Calculated properties

At the PBEsol on HSE06 geometries level, the La_Zr–F_O center in hafnium zirconate (Pc) (polar orthorhombic phase, Hf and Zr in alternate (001) planes, charge -1, spin 1/2, on the O site with 1 Hf and 2 Zr at a mean 2.11 Å, about C1 symmetry, nucleus: Zr with 7 O at 2.07 to 2.22 Å, 3.3 Å from the atom with the most spin) (remark: hardly checked against measurements for such a metal; this charge is never the stable one; the orbital term is left out, and may be large; the isotropic part lacks core polarization) shows an axial hyperfine parameter b of ⁹¹Zr (defined by A∥ = a + 2b) of -4.66 MHz.
At the r²SCAN on HSE06 geometries level, Si on Zr's site next to Ti on Zr's site in monoclinic ZrO2 (P21/c) (charge +1, spin 1/2, about C1 symmetry, nucleus: Zr with 7 O at 2.04 to 2.27 Å, 2.24 Å from the atom with the most spin) (remark: a lower, rearranged state exists; the isotropic part lacks core polarization; in a test radical the isotropic part was over 25% off the all-electron value) shows an axial hyperfine parameter b of ⁹¹Zr (defined by A∥ = a + 2b) of 0.30 MHz.